DFT results

Formula  Symmetry  Theory  Volume [Å³ per atom]
CaAg3Nb11O30  R3  r²SCAN  12.1
Cs2Y2S3  R-3m  r2SCAN+rVV10  32.4